Simulation summary

Calculations on SrLa2Se3 (space group P-3m1) with r2SCAN yield an electron-phonon resistivity at 300 K of 55.0 uOhm cm.